Simulation summary

We ran PET-MAD-S 1.6 (machine-learned potential) on IrCoNi2Si4 (space group Pm) (+2.4% biaxial strain in the (001) plane) and found that its average volume per atom is 13 A^3/atom.